Computed values

* SiO2(101) (α-cristobalite, 4.9 single silanols/nm²), band of the bend of CH bonded to two C and Hf (mixed with the C-C stretch of CH bonded to two C and Hf; the 3rd highest in wavenumber of 7 such; 3 modes per cell) at the reacting site after the step O-H* + Hf(MeCp)2Me(OMe) → O-Hf(MeCp)Me(OMe)* + MeCpH, cell covering 1.6 square nanometres: PBEsol (remark: such values missed their lab check in r2SCAN+rVV10; the product may have lower forms) harmonic wavenumber (intensity-weighted mean) 1041 cm-1